Computed values

## CaAgO2 (P4/mmm)
r²SCAN-L results
mean atomic volume: 13.1 Å^3/atom

## Al4NP2Sb (Pm)
PBEsol results
near-Fermi-level density of states (DOS, window half-width ≈ 0.2 eV): 0.165 states/eV per atom

## Cd<sub>3</sub>Hg<sub>2</sub>ZnTe<sub>6</sub> (Cm)
Stillinger-Weber (force field) results
frequency of the lowest Γ-point optical mode (negative values denote imaginary frequencies): 41.52 cm⁻¹

## CuH<sub>3</sub>NBr (P2<sub>1</sub>)
r²SCAN results
CBM effective mass: 0.35 m_e